Calculated properties

With DFT-r2SCAN, we obtain for GaAs (F-43m) with Se on 3.12% of the As sites (6.9×10²⁰ cm⁻³) (periodic array of neutral dopants, at the undoped r2SCAN lattice, no spin-orbit coupling) (remark: not checked against measurements) a carrier group velocity at the Fermi surface divided by that of the pristine host band, corrected for the array's zone folding of 0.97, an unfolded spectral weight at the Fermi wave vector kF of 88 %, a selenium admixture in the band at the Fermi energy of 3.7 % and a projected weight of the undoped band on the atom to be replaced, at the Fermi surface of 1.2 %. Calculations on Pt in place of one Al atom 4.7 Å below the Al(111) surface with r2SCAN+rVV10 on rescaled rev-vdW-DF2 geometries (remark: the same calculation in rev-vdW-DF2 missed its lab check on pure metals; run without spin, though it may be magnetic) yield a substitution energy of Pt for Al relative to bulk Pt and bulk Al of -1.92 eV. With r2SCAN+rVV10, we obtain for aniline adsorbed on amorphous Al2O3 with 7.2 F per nm² (coverage 0.90 per nm², intact) (remark: one small patch, and a learned potential made the glass; the surface is metastable, as it has a lower form; a bond of the surface opens) a deformation energy of the surface of 0.62 eV, an adsorbate distortion energy of 0.08 eV, an interaction energy between the deformed adsorbate and the deformed surface of -2.70 eV and a nonlocal dispersion component of E_ads of -0.39 eV. With DFT-r2SCAN, we obtain for C on O's site next to N on O's site in monoclinic HfO2 in P21/c (charge +1, on the O site with 3 Hf at 2.04 to 2.14 Å) (remark: such values missed their lab check, which had only other elements; the frozen core may make Hf's shifts 10 to 20% too large) an initial-state Hf 4f BE shift vs. pristine bulk (one atom, 2.0 Å from defect center) of -0.11 eV, an initial-state Hf 4f BE shift vs. pristine bulk (one atom, 2.6 Å from defect center) of 0.25 eV, an initial-state Hf 4f BE shift vs. pristine bulk (one atom, 2.7 Å from defect center) of 0.42 eV, an initial-state Hf 4f BE shift vs. pristine bulk (one atom, 3.1 Å from defect center) of 0.26 eV and an initial-state Hf 4f BE shift vs. pristine bulk (one atom, 3.6 Å from defect center) of 0.48 eV. With rev-vdW-DF2, we obtain for the Ir(CH2CHCH2)2* + O* → Ir(CH2CHCH2)(CH2CCH2)* + OH* step on the (111) surface of Ir (remark: the barrier may be far too high, as the path may not begin at the reactant's lowest pose) a breaking C-H bond distance at the TS of 1.30 angstrom, a H-O separation at the saddle point for the nascent bond of 1.32 angstrom, a ν‡ (magnitude of the imaginary frequency, fixed slab) of 1250 cm⁻¹, a Q_ads^TS (Bader, net) of -0.53 e and a change in forward activation energy on including zero-point energy of -0.14 eV. Calculations on the gas-phase dissociation SiMe(OH)2 → Si(OH)2 + CH3 with CCSD(T)//ωB97X-D3(BJ) (remark: not checked against measurements) yield a bond dissociation energy at 0 K of 1.67 eV. Calculations on the reaction [CO2]H* + RuO4 → [CO2]ORuO2(OH)* at a full inhibitor layer of HCOOH (bound by HCOOH → CHO2* + ½ H2; 7.6 per nm²) on Ru (0001), bare (1.57 nm² cell, gas at 10 Pa) with transition-state theory on optB88-vdW//r2SCAN+rVV10 (remark: not checked against measurements; with estimated vibrations) yield an Arrhenius activation energy of the reaction from the adsorbed state at 250 °C of 1.13 eV, a common logarithm of the forward reaction rate coefficient (per second, from the adsorbed state) at 250 °C of 2.3, a log10(k_−1/s⁻¹) for the reverse step at 250 °C of -4.0 and a log10 of the reaction probability per surface collision at 250 °C of -3.5. With LAK on r2SCAN geometries, we obtain for an In atom (bonded to 6 O; 3.33 Å from the defect) at an O vacancy holding one H (charge -1; as H on metal; the missing O was bonded to 2 Ga and 1 Zn; nearest metals Zn at 1.5 Å, Ga at 1.7 Å, Ga at 2.1 Å, In at 3.3 Å and In at 3.8 Å) in underdense amorphous InGaZnO4 of density 5.24 g/cm³ (remark: such values missed their lab check, which had only other elements; a learned potential made the glass; metals trap two of the electrons, and in HSE06 such forms are almost never as stable as charge +1) a ¹¹⁵In quadrupolar coupling constant C_Q of -275 MHz. With PBEsol on rescaled r2SCAN geometries, we obtain for a freestanding 1.21-nm-thick (110)-oriented thin film of NiAl in No. 221 (6 atomic layers, with 8.6 O atoms/nm² adsorbed in an ordered layer on the top face) (remark: not checked against measurements) a surface binding energy per adsorbed O atom with respect to ½ O2 (negative if favourable, not ZPE-corrected) of -3.50 eV. Calculations on the reaction Si-O + NH3 → Si-NH2 + H-O of one molecule with one Si-O bond in amorphous SiO2 (at one 1.61 Å bond picked as typical, with the attacked Si bonded to 4 O, and the leaving O to 2 Si at an angle of 158° to the bond) with r2SCAN on r2SCAN+rVV10 geometries (remark: barely checked against measurements; a learned potential made the glass; probably about 0.2 eV too low, to judge by coupled cluster on molecules) yield a TS energy (relative to the isolated molecule and bare glass) of 1.93 eV. With DFT-r2SCAN, we obtain for the γ-line for a rigid shift of 1/2[1-10] on the (111) plane of NiSi2 in No. 225 (between atomic planes 1.52 Å apart, under 2% compressive biaxial strain in the plane) (remark: not checked against measurements) a γ_usf with in-plane atomic positions held fixed and relaxation along the plane normal of 967 mJ/m², a fractional slip displacement at the energy maximum, relaxed only along the plane normal of 0.43 and a theoretical shear strength from the maximum slope of the γ-surface slip path, with relaxation only perpendicular to the slip plane of 12.78 GPa. With RPBE on rescaled rev-vdW-DF2 geometries, we obtain for Ti_Al in Al3Ta(110) (Al termination, depth 1.1 Å) (remark: the same calculation in rev-vdW-DF2 missed its lab check on pure metals) a substitution energy of Ti for Al relative to bulk Ti and bulk Al of 0.30 eV and an impurity segregation energy, E(this site) − E(same site type 4.0 Å deep) of 0.04 eV. Calculations on NbOI2-structured monolayer NbOBr2 (in a form with no polar shift, on the polar form's lattice) with DFT-r2SCAN (remark: not checked against measurements) yield a total energy with respect to the polar structure of 48.17 meV per 8-atom cell. Calculations on a Ge dangling bond (backed by two Ge and one O) near the interface of GeO2 on Ge(001) (0.9 Å into the Ge from interface 1, total charge 0, reaction: Ge-H + HF → Ge-F + H2) with r2SCAN+rVV10 + transition-state theory with a kT/h prefactor (remark: one path at one site in one model; not checked against measurements) yield an order of magnitude, log10(k/s⁻¹), of the forward rate with zero-point vibrational energy correction at 125 °C of -5.6, an order of magnitude, log10(k/s⁻¹), of the forward rate with zero-point vibrational energy correction at 400 °C of 2.2, a log10 of the ZPE-corrected reverse rate constant in s⁻¹ at 125 °C of -8.2 and a log10 of the ZPE-corrected reverse rate constant in s⁻¹ at 400 °C of 0.7. Calculations on the gas-phase reaction In(NCO)3 → In(NCO)2 + NCO with ωB97M(2)//PBE0-D3(BJ) (remark: not checked against measurements) yield a BDE_298 of 350.3 kJ mol⁻¹. With a mean-field microkinetic model on r2SCAN+rVV10//rev-vdW-DF2 (worse than guessing on published processes), we obtain for thermal ALD of Rh on Rh(111) from Rh(acac)(CO)2, then CH3OH (doses: 10 Pa for 2 s then 100 Pa for 10 s, with 5 s purges, acac: acetylacetonate) (remark: this model missed its lab check; the model has no sink for the precursor's carbon, so any that stays limits growth; saturation is unsure, as dense layers rebuild the surface; the slab's lower magnetic state isn't used; no growth of Rh, with solid C favoured; that may be false, as this functional puts deposition too far uphill) a net areal density of Rh atoms added per cycle at 100 °C of 0.00 atoms/nm² and a net areal density of Rh atoms added per cycle at 200 °C of 0.00 atoms/nm². With ωB97M-V//ωB97X-D3(BJ), we obtain for the gas-phase dissociative ionization e⁻ + NbOCl3 → NbCl3⁺ + O + 2 e⁻ (remark: not checked against measurements) a thermochemical onset at 0 K of 15.40 eV. Calculations on the reaction Ru(C6H6)(chd) → Ru(chd)* + C6H6* (Ru(C6H6)(chd) = (benzene)(1,3-cyclohexadiene)ruthenium) at a full inhibitor layer of acetylacetone (enol) (bound by Hacac → C5H7O2* + ½ H2; 3.4 per nm²), less one molecule per cell, on bare TiN(100) (1.78 nm² cell, gas at 10 Pa) with transition-state theory on r2SCAN+rVV10 (remark: not checked against measurements; from a constrained structure, not a true saddle; with estimated vibrations) yield a log10(k_−1/s⁻¹) for the reverse step at 250 °C of 6.5. With PBEsol on r2SCAN+rVV10 geometries, we obtain for a free-standing wurtzite (P6_3mc) GaN(10-10) slab with 6 cation layers (2×1 cell, with 3 H2O taken up on each face per 33 Å² cell) (remark: the same calculation in r2SCAN+rVV10 missed its lab check) a specific surface energy (mean of both faces, relative to the crystal and free H2O at 0 K) of -0.86 J/m² and an adsorption energy per H2O relative to the bare film (negative if favorable) of -1.811 eV. With r2SCAN+rVV10, we obtain for a Cl atom (in AlCl; bonded to Al) of reacted AlCl3 (split into AlCl (on W) and 2 × Cl (on W)) on bare W(110) (coverage 0.88 per nm²) (remark: other products may be lower) a bond distance R(Cl–Al) of 2.10 angstrom and a Δz above the uppermost heavy atom of the adsorbate-free surface of 4.1 angstrom. With transition-state theory on r2SCAN+rVV10, we obtain for the reaction MoOCl4 → MoOCl3* + Cl* on Cu2O(100) surface bearing 5.6 bridging OH groups per nm², representing the native oxide of copper (1.43 nm² cell, gas at 10 Pa) (remark: this method missed its lab check on sticking probabilities; a spin crossing wasn't calculated; an electron probably moves on adsorption; the product can fall back, so it assumes a further step that takes 1 s) a log10 of the site-normalized net reaction rate in s⁻¹ at 150 °C, with competing channels neglected of -5.8, a log10 of the site-normalized net reaction rate in s⁻¹ at 250 °C, with competing channels neglected of -4.7, a log10 of the site-normalized net reaction rate in s⁻¹ at 350 °C, with competing channels neglected of -3.9 and a log10 of the site-normalized net reaction rate in s⁻¹ at 450 °C, with competing channels neglected of -3.3. With rev-vdW-DF2, we obtain for SiH3Cl adsorbed on Si-terminated tetragonal WSi2(112) a zero-point energy change on adsorption (ΔZPE) of 0.02 eV, a Bader charge on the adsorbate (net) of -0.02 e, a work function change upon adsorption at one adsorbate per 1.24 nm² of -0.17 eV and an upper end of the adsorbate's harmonic vibrational spectrum of 2195 cm⁻¹. Calculations on the intermediate in the aqueous cleavage of the Si-H bond of Si(SiH3)(PH2)(OH)-H (a cluster model of silicon with phosphorus) by HF2⁻ (3 further explicit waters, etchant at 1 mol/L, associative path; at this point: adduct) with ωB97M-V/SMD//B3LYP-D4 yield a Si-H Wiberg bond order (bond to the leaving group) of 0.89, an IAO-derived charge of the silicon center of 0.89 e, a leaving H atom charge (IAO) of -0.19 e and a WBI(Si–F, new bond) of 0.36. With PBEsol on r2SCAN+rVV10 geometries, we obtain for anatase TiO2 with 1 La for Ti and 1 F for O in 8 formula units (lowest arrangement found, stress-free, space group Cm, the ideal anatase cell's axes a ≤ b) (remark: this method missed its lab check; functionals give different space groups) an electronic dielectric constant along a of 5.70, a relative permittivity at optical frequencies for E ∥ b of 6.28 and a c-axis electronic dielectric constant of 5.76. With ωB97X-D3(BJ), we obtain for gaseous AlMe2(CH2SiMe3)⁺ (doublet, cation of: dimethyl(trimethylsilylmethyl)aluminium) a minimum center–ligand bond length r(Al–C) of 1.928 angstrom, a longest Al–C distance from the central atom to a ligand of 2.194 angstrom, a narrowest C–Al–C angle of 105 deg and a θ_max(C–Al–C) of 139 deg. With r2SCAN + Boltzmann transport with electron-phonon scattering, we obtain for FeB-type TiB (axes b < c < a) (remark: this method missed its lab check) an electrical resistivity due to phonon scattering at 295 K, current along a of 24.5 μΩ-cm, a b-axis phonon-limited resistivity at 295 K of 9.72 μΩ-cm, a ρc(295 K), phonon-limited of 21.3 μΩ-cm, a 295 K lattice-scattering resistivity ρph (harmonic mean over the three principal axes) of 15.7 μΩ-cm and an electron mean free path λ at 295 K, from the ρλ product and the phonon-limited resistivity of 6.97 nm. Calculations on randomly distributed substitutional Si on Nb sites in NbSi2 in No. 180 (5.8 per 100 lattice sites, or 17% of the Nb sites) with DFT-PBEsol (remark: many defects may have changed form on relaxing) yield a typical dNN(Nb–Nb) of 3.22 angstrom, a typical distance d(Nb–Si) to the closest Si atom of 2.60 angstrom and a typical dNN(Si–Si) of 2.54 angstrom. With RPBE, we obtain for the coincidence interface of tetragonal WSi2(110) with N-terminated TiN(111) (matched at 4:9 surface cells, rotated by 0.2°, TiN strained by 1.2% and 0.4%) (remark: the same calculation in r2SCAN missed its lab check; an idealized interface; a lower structure may exist) a W_adh of 1.96 J/m² and a separation energy of the interface, with interfacial atoms staying on their original sides of 2.57 J/m². With r2SCAN ΔSCF on r2SCAN+rVV10 geometries, we obtain for a Cl atom (bonded to Si, and to Si of the surface) of intact adsorbed SiMe3Cl on bare Si(100), with buckled dimers (p(2×2)) (coverage 0.85 per nm²) (remark: its lab check passed, but had no case like this; at best metastable, as a reacted form is lower) a Cl 2p3/2 binding energy (referenced to the vacuum level of the adsorbate-free surface, calibrated to one measured line) of 205.50 eV. Calculations on the complex formed by a vacant carbon site and a titanium atom occupying a silicon lattice site in 4H-SiC (4H polytype, charge +1, spin 1/2, on the hexagonal site of C and the quasi-cubic site of Si, about Cs symmetry, nucleus: Si with 3 C at 1.85 to 1.88 Å, 3.0 Å from the atom with the most spin, mean of 2 alike) with PBEsol on HSE06 geometries yield a net spin within the atom's Voronoi cell of 0.064 electrons. With LAK + Landauer transport, we obtain for the hcp Re twin boundary with twin plane (31-42) (remark: the same calculation in r2SCAN missed its lab check) a RA of 1.95 fΩ m², an average probability of electron reflection of 67.5 % and an areal Landauer conductance of 0.3457 ×10¹⁵ S/m². Calculations on gaseous [GaBr]2 with PBE0-D3(BJ) yield a permanent dipole moment of 0.01 D, an energy of the highest occupied molecular orbital of -6.70 eV, a theoretical frontier orbital energy gap of 4.91 eV, a zero-point vibrational energy (ZPVE) of 4.1 kJ mol⁻¹, a S°_298 of 377 J/(mol K) and a harmonic wavenumber of the most intense infrared absorption of 168 cm⁻¹.